Computed values

[GGA-PBEsol] Ag2Co2AlGaO6 (space group No. 25), +2.4% (001) biaxial strain (remark: not the ground state): density of states within about 0.4 eV of the Fermi level = 0.481 states/eV per atom, spin polarisation near the Fermi level = -88.65 %, largest spin moment on one atom = 2.565 μB
[GGA-PBE] W2GeSi3 (space group No. 74), under an applied pressure of 3 GPa: density of states within about 0.4 eV of the Fermi level = 0.167 states/eV per atom
[PBE+D3(BJ)] Bi2Se (space group No. 164), [11-20] axis strained uniaxially by +3.6% (remark: doubtful): density of states within about 0.4 eV of the Fermi level = 0.465 states/eV per atom, energy relative to the unstrained cell = 5.027 meV/atom
[GGA-PBE] HfZrCN (space group No. 1): density of states within about 0.4 eV of the Fermi level = 0.314 states/eV per atom, energy relative to the Pmm2 order = 2.925 meV/atom
[r²SCAN] VNbS4 (space group Pmma): density of states within about 0.4 eV of the Fermi level = 0.535 states/eV per atom
[GGA-PBEsol] LiFe6Ge4 (space group No. 166), -1.5% (0001) biaxial strain (remark: doubtful: the average over energy may be far from the value at the Fermi level itself, and can even change the other way): density of states within about 0.4 eV of the Fermi level = 0.721 states/eV per atom, spin polarisation near the Fermi level = -52.26 %
[GGA-PBE] Ti2GeSi3 (space group No. 39): density of states within about 0.4 eV of the Fermi level = 0.778 states/eV per atom
[DFT-LDA] MnFe4B2P (space group I4/mcm), -4.5% biaxial strain in the (100) plane: density of states within about 0.4 eV of the Fermi level = 1.100 states/eV per atom, spin polarisation near the Fermi level = -8.93 %, largest spin moment on one atom = 1.378 μB